Computed values

* w-indium(III) nitride, O_{i} defect, q = +1, 1 unpaired spin: hybrid DFT (HSE06) (remark: from a small supercell, whose images affect the defect strongly; rough, as an atom is too loosely held to be harmonic) smallest eigenvalue of the on-site force-constant matrix of O 1.9 eV/Å², middle eigenvalue of the on-site force-constant matrix of O 11.4 eV/Å², largest eigenvalue of the on-site force-constant matrix of O 41.0 eV/Å²